Computed values

Within r2SCAN+rVV10, MgPTe3 in C2/m (temp. 600 K) is found to have an a-axis lattice thermal conductivity of 1.5 W m⁻¹ K⁻¹, a phonon thermal conductivity along b of 1.4 W m⁻¹ K⁻¹ and a lattice thermal conductivity κl in the c direction of 0.43 W m⁻¹ K⁻¹.